Calculated properties

Crystal, Space group, System, Method, Remark, Result
Pt₄Cd₃Al, I4/mmm, -, HSE12s, -, density of states within about 0.2 eV of the Fermi level 0.181 states/eV per atom
WHfS₄, Cmm2, -, rev-vdW-DF2, -, density of states within about 0.2 eV of the Fermi level 0.576 states/eV per atom
Ta₂B, I4/mcm, -1.5% [100] uniaxial strain, r2SCAN-L, -, density of states within about 0.2 eV of the Fermi level 0.456 states/eV per atom
A15 V3Au, Pm-3n, +1.5% biaxial strain in the (111) plane, AM05, -, density of states within about 0.2 eV of the Fermi level 1.793 states/eV per atom
alpha-WC, -, "ε = +3% along [112̄0], all other strain components zero", LAK, -, density of states within about 0.2 eV of the Fermi level 0.125 states/eV per atom
BaPbTa₂S₆, P4/mmm, -, WC, doubtful, density of states within about 0.2 eV of the Fermi level 0.314 states/eV per atom
Ti, Pm3̄n, -, GGA-PBEsol, -, density of states within about 0.2 eV of the Fermi level 2.410 states/eV per atom; spin polarisation near the Fermi level -13.95 %; largest spin moment on one atom 0.229 μB
Ti₄GaSiC₂, P6̄m2, in the unit cell of Ti₄CdSiC₂, r²SCAN, -, density of states within about 0.2 eV of the Fermi level 0.385 states/eV per atom
Pd2Au2In3Sn, Pmm2, -, SOGGA, -, density of states within about 0.2 eV of the Fermi level 0.333 states/eV per atom
Ru₃PtNiAl₅, P4mm, sheared by +4.5% between the [001] and [100] axes, r2SCAN+SOC, -, density of states within about 0.2 eV of the Fermi level 0.381 states/eV per atom
YB, Cmcm, -, SCAN, -, density of states within about 0.2 eV of the Fermi level 0.629 states/eV per atom; mean Fermi velocity 4.239 10⁵ m/s
FeCo₅Ge₂, I4/mmm, -, MS-PBEl, -, density of states within about 0.2 eV of the Fermi level 0.690 states/eV per atom; spin polarisation near the Fermi level -41.22 %; largest spin moment on one atom 3.013 μB
Pt₂Si₃, P6₃/mmc, +1% [112̄0] uniaxial strain, r²SCAN, -, "density of states within about 0.2 eV of the Fermi level 0.253 states/eV per atom; energy relative to the unstrained cell 0.547 meV/atom; uniaxial stress, positive in tension 1.162 GPa"
AgCu₄NiAl₂, Pm, -, LDA, -, density of states within about 0.2 eV of the Fermi level 0.352 states/eV per atom
Ag5Au2, C2/m, -, GGA-PBEsol, -, density of states within about 0.2 eV of the Fermi level 0.270 states/eV per atom
IrCu4Al5, P4/mmm, -, r2SCAN+rVV10, -, density of states within about 0.2 eV of the Fermi level 0.273 states/eV per atom